DFT results

- In₃GaAl₃As₇ (space group Imm2), neutral V_As (site 3 of 7), 28-atom simulation cell, with respect to the elemental phases: DFT (PBEsol) E_form 2.74 eV